We ran r²SCAN + spin-orbit coupling on p-type conduction in CaTa₄O₁₁ in P6₃22, no. 182 and found that its highest power factor over relaxation time (600 K) is 18 ×10¹⁰ W/(m K² s).
We ran r2SCAN on SrAgAu₂In in I4̄m2, no. 119 and found that its field gradient Vzz (Au) is -22.1 ×10²¹ V/m², its field gradient's asymmetry (Au) is 0.43, its quadrupole coupling size (Au) is 293 MHz and its highest NQR line (Au) is 151 MHz.
We ran r²SCAN with HSE06 band edges on a vanadium dopant on a Mg site in MgZn₂(AsO₄)₂ in P2₁/c, no. 14 (defect formation energy minimized over growth conditions) (remark: further charges may be stable) and found that its formation energy with Fermi level at valence band top (charge -3) is 15.89 eV.
We ran r²SCAN + spin-orbit coupling on p-type conduction in LaNb₇O₁₂ in P2₁/c, no. 14 (remark: The undoped crystal's own electrons and holes change the coefficient by 10 μV/K or more up to 10¹⁹ per cm³ at 600 K and up to 10²⁰ at 900 K, and the second set's often at heavier doping and lower temperature too. Those values hang on the gap, and on giving electrons and holes the same relaxation time. r2SCAN usually makes a gap too narrow) and found that its Seebeck coefficient at 600 K (doping 1e+21 per cm³) is 88 μV/K.
We ran r2SCAN on CeIrH₃ in Cmcm, no. 63 and found that its field gradient Vzz (Ir) is 19.8 ×10²¹ V/m², its field gradient's asymmetry (Ir) is 0.08, its quadrupole coupling size (Ir) is 391 MHz and its highest NQR line (Ir) is 196 MHz.
When K₂AmTeO₆ in Fm3̄m, no. 225 is calculated with r2SCAN, the mean Bader basin volume (K) is 16.9 Å³, the mean Bader basin volume (Am) is 15.4 Å³, the mean Bader basin volume (Te) is 8.5 Å³ and the mean Bader basin volume (O) is 14.0 Å³.
When a Pb dopant on a Hf site in monoclinic HfO₂ in P2₁/c, no. 14 (defect formation energy minimized over growth conditions) is calculated with r²SCAN with HSE06 band edges (remark: further charges may be stable), the formation energy with Fermi level at valence band top (charge 0) is 1.17 eV, the formation energy with Fermi level at valence band top (charge -1) is 4.41 eV and the formation energy with Fermi level at valence band top (charge -2) is 7.44 eV.
We ran r²SCAN with HSE06 band edges on a film of CuS on InAs(100) (remark: this method failed its lab check) and found that its electron barrier is -0.49 eV.
When CaIrZn₃ in Cmcm, no. 63 is calculated with r2SCAN, the quadrupole coupling size (Ir) is 731 MHz and the highest NQR line (Ir) is 376 MHz.
We ran r²SCAN with HSE06 band edges on a Ti dopant on an Al site in Y₃Al₅O₁₂ garnet (Wyckoff 16a (0, 0, 0), at the chemical potential limit that most favors the defect) and found that its formation energy with Fermi level at valence band top (charge 0) is 0.33 eV.
When C₁₈H₁₃N₃O₃ in P1̄, no. 2 is calculated with r²SCAN+rVV10 shifted to the HSE06 gap, the refractive index at 589 nm is 3.13.
When CrNi2Rh3 in Cmmm is calculated with r²SCAN + spin-orbit coupling, the orbital moments (spins along c, Cr) is 0.002 μB and the orbital moments (spins along a, Cr) is 0.012 μB.
We ran r²SCAN + spin-orbit coupling on Ti3Fe4Zn in P4/mmm and found that its orbital moments (spins along c, Zn) is -0.003 μB and its orbital moments (spins along a, Zn) is -0.002 μB.
We ran r²SCAN + spin-orbit coupling on Cs₂PbMnF₆ in Fm3̄m, no. 225 and found that its orbital moments (spins along [1 1 −1], Mn) is 0.005 μB and its orbital moments (spins along [1 −1 0], Mn) is 0.005 μB.
We ran r2SCAN on Sr₂Pd₃Au₄ in Fmmm, no. 69 and found that its field gradient Vzz (Au) is -19.9 ×10²¹ V/m² and its field gradient's asymmetry (Au) is 0.03.
We ran r2SCAN on Ca2NiPtZn in Imm2 and found that its field gradient Vzz (Pt) is -32.9 ×10²¹ V/m² and its field gradient's asymmetry (Pt) is 0.68.
When tetragonal CuGaS₂(110) with a tetragonal Si₃Ge(112) [diamond structure (110)] overlayer is calculated with r²SCAN+rVV10, the interface dipole is 0.13 eV.
When a missing H atom in Na₂Li(NH₂)₃ in P4₂/m, no. 84 (8k site at (0.24, 0.31, 0.43)) is calculated with r²SCAN with HSE06 band edges, the unpaired electrons (charge +3) is 0.00, the unpaired electrons (charge +2) is 1 and the unpaired electrons (charge +1) is 0.00.
When NaPt2Se3 in P63mc is calculated with r2SCAN, the hole polaron mass is 2.3 m_e.
We ran r2SCAN on Fe6RhPt in P4/mmm and found that its field gradient Vzz (Pt) is 5.37 ×10²¹ V/m² and its field gradient's asymmetry (Pt) is 0.00.
We ran r²SCAN + spin-orbit coupling on RaCr(AsO4)2 in C2/m and found that its magnetic anisotropy constant is 0.081 MJ/m³ and its magnetic anisotropy energy is 0.088 meV per magnetic atom.
We ran r²SCAN with hybrid band edges on a-Ti₀.₇Ga₀.₃O₁.₈₅/4H-SiC (remark: a learned potential made the glass; this method failed a lab check: barrier for electrons) and found that its electron barrier is -0.134 eV.
When CrFePd4 in P4/mmm is calculated with r²SCAN + spin-orbit coupling, the magnetic anisotropy constant is -0.26 MJ/m³ and the magnetic anisotropy energy is -0.070 meV per magnetic atom.
We ran r2SCAN on La₄Al₃Sn in Pmm2, no. 25 and found that its field gradient Vzz (Sn) is -7.31 ×10²¹ V/m² and its field gradient's asymmetry (Sn) is 0.54.